- Mg$_{3}$Ni$_{2}$Tb$_{2}$ in Cmmm, orthorhombic: r2SCAN meta-GGA permittivity at 633 nm (ε1) -10, permittivity at 633 nm (ε2) 18